DFT results

Within r²SCAN, Sc3MgIn2 (C2/m) is found to have a formation energy of -0.42 eV per atom. Within r²SCAN, Ba₂Ag₃Ga₄Al (P4̄m2) is found to have a states at the Fermi level per eV per atom of its element (Ba 5d) of 0.61, a states at the Fermi level per eV per atom of its element (Ag 4d) of 0.075, a states at the Fermi level per eV per atom of its element (Ga 4s) of 0.044, a states at the Fermi level per eV per atom of its element (Ga 4p) of 0.68 and a states at the Fermi level per eV per atom of its element (Al 3p) of 0.23. Au₅Zn (C2/m) was studied in r²SCAN, where its interband ε2 (3 eV) equals 8.4 and its interband ε2 (5 eV) equals 4.6. PtAsBr (P4₂/mmc) was studied in r²SCAN+rVV10, where its mean Bader charge (Pt) equals -0.12 e, its mean Bader charge (As) equals 0.45 e and its mean Bader charge (Br) equals -0.34 e.